## Ta2WN3 (P-62m)
MS2 results
electronic density of states near the Fermi level (within about 0.2 eV): 0.481 states/eV per atom

## ordered ZnSe0.5Te0.5 (P3m1), (10-10) in-plane biaxial strain of +1%
PBE results
electron effective mass: 0.07 m₀

## Bi2Te3-type In2Te3
PBE+D2 results
electronic density of states near the Fermi level (within about 0.2 eV): 0.274 states/eV per atom

## W2Mo2Ru3Rh (Pm), uniaxial [100] strain of -3.6%
PET-OMat-S (machine-learned potential) results
volume: 14.8 Å3/atom

## w-BN, (0001) in-plane biaxial strain of -0.75%
non-SCC DFTB (tight binding) results
reciprocal of the direction-averaged inverse hole effective mass: 0.799 m₀
E_strain: 1.724 meV atom⁻¹
avg. in-plane stress (+ = tension): -5.905 GPa

## CdSiAs2 (R3m)
PBEsol results
enthalpy of formation: 0.07 eV/atom
experimental value: CdSiAs2 (I-42d): formation enthalpy = -74.5 kJ/mol, or -0.193 eV/atom

## Ba2ScNbO6 (Amm2)
MACE-MPA-0 (machine-learned potential) results
volume: 14.7 Å3/atom

## NaLiMn2S4 (Pmm2), (001) in-plane biaxial strain of -0.5%
SevenNet-l3i5 (machine-learned potential) results
remark: not the ground state
volume: 17.7 Å3/atom

## MnTe (P6_3/mmc)
rSCAN results
largest local magnetic moment (spin contribution): 4.119 μ_B
experimental value: ordered moment = 5 μB (NiAs type, for Mn)

## HfSeTe, two-dimensional structure
PBEsol results
vacuum work function: 4.82 eV

## ordered Ge0.5Si0.5C (P-4m2), (001) in-plane biaxial strain of -1.5%
PBE results
reciprocal of the direction-averaged inverse hole effective mass: 0.411 m₀
E_strain: 6.166 meV atom⁻¹
avg. in-plane stress (+ = tension): -5.998 GPa

## ordered Sn0.5Ge0.5 (P6_3mc), uniaxial [11-20] strain of -1.6%
PET-OMat-S (machine-learned potential) results
volume: 29.8 Å3/atom